Simulation summary

HSE06 on r²SCAN geometries gives an O atom (bonded to 1 In and 2 Ga at 1.82 to 2.27 Å) in low-density a-InGaZnO₄ (ρ = 4.75 g/cm³) (undefected host, quenched structure no. 5) (remark: such values missed their lab check; a learned potential made the glass) a ¹⁷O C_Q of 4.82 MHz.